DFT results

We ran r2SCAN+rVV10 on the (001) face of orthorhombic AlYC (#63) (terminated by AlYC over AlYC) and found that its tensile surface stress averaged over directions is 1.1 N/m.

When the (101) face of tetragonal Co4TbB4 (#137) (terminated by a half-occupied layer of Tb2B2 over Co, Co2B3, Co, Co, Co2B3, Co, Tb2B2 and Co) is calculated with r2SCAN, the tensile surface stress averaged over directions is 3.6 N/m.

When the (201) face of tetragonal InPd2Dy2 (#127) (terminated by Pd over Dy) is calculated with r2SCAN, the tensile surface stress averaged over directions is 0.9 N/m.

We ran r2SCAN on the (110) surface of Co3InN (Pm-3m) (ending in half a plane of Co over CoInN) and found that its tensile surface stress averaged over directions is 1.6 N/m.

When the (001) surface of ScCoC2 (P4/nmm) (ending in ScC over C) is calculated with r2SCAN, the tensile surface stress averaged over directions is 3.8 N/m.

When the (100) face of orthorhombic silver(I) nitrite (AgNO2) (#44) (terminated by AgNO2 over AgNO2) is calculated with r2SCAN+rVV10, the tensile surface stress averaged over directions is 0.5 N/m.

We ran r2SCAN on the (100) face of cubic silicon diarsenide (terminated by As over Si) and found that its tensile surface stress averaged over directions is 1.5 N/m.

We ran r2SCAN on the (131) face of monoclinic Ir2Sr3C (#15) (terminated by Sr (out of Ir2Sr3C) over Sr2Ir2C (out of Ir2Sr3C) and Ir2Sr3C) and found that its tensile surface stress averaged over directions is 1.5 N/m.